Calculated properties

A Ga atom (in C2H5Ga; bonded to C, and to 3 Rh of the surface) of reacted GaEt3 (split into C2H5Ga (on Rh) and 2 × C2H5 (on Rh)) on bare Rh(111) (coverage 1.01 per nm²) was studied in r²SCAN on r²SCAN+rVV10 geometries (remark: other products may be lower), where its Bader charge on Ga in the ground state equals 0.80 e, its net Bader charge of the core-ionized gallium atom, core-hole charge included equals 0.75 e and its increase in the adsorbate's Bader electron population with the core hole (an overestimate of the charge transfer) equals 1.02.